Computed values

bismuth arsenide in Fm3̄m | r2SCAN+rVV10 | volume 26 Å³/atom
CuWMoO7 in C2 | DFT-r2SCAN | volume 13 Å³/atom
ordered GeTe₀.₇₅Se₀.₂₅ in R3m | r2SCAN+rVV10 | volume 26 Å³/atom
RuMgCa₄ in F4̄3m | DFT-r2SCAN | volume 30 Å³/atom
YGe₂Si₆O in R3̄m | DFT-r2SCAN | volume 20 Å³/atom
Mo₂KO₄ in P1̄ | DFT-HSE06 | volume 14 Å³/atom
FeThC in P4₂/mmc | DFT-r2SCAN | volume 17 Å³/atom
NbHf₁₀CoBa₁₂O₃₆ in R3m | r2SCAN+rVV10 | volume 14 Å³/atom
beryllium molybdate in P4̄3m | DFT-r2SCAN | volume 10 Å³/atom
molybdenum dichloride dioxide in Fmm2 | r2SCAN+rVV10 | volume 21 Å³/atom
AlTiMg₂B₈ in Pmmm | DFT-r2SCAN | volume 9 Å³/atom
GaLaC₃ in P6/mmm | DFT-r2SCAN | volume 15 Å³/atom
Cs2HfWB2O9 in Pna21 | DFT-r2SCAN | volume 19 Å³/atom
Pt₂CaO₄ in P4₂/mmc | DFT-PBEsol | volume 13 Å³/atom
PtRh₅Hf₂B in I4mm | DFT-r2SCAN | volume 14 Å³/atom
Rh₅TlS₈ in C2/m | DFT-r2SCAN | volume 19 Å³/atom